{"formula": "CsCl-type RuAl Σ3 (111)[1-10] symmetric tilt boundary with P replacing Ru", "case": "solute concentration per unit boundary area: 1.62 nm⁻²", "xc": "PBEsol", "remark": "not checked against measurements", "segregation energy relative to the equivalent site in bulk RuAl (negative if bound), most stable site [eV]": -1.81}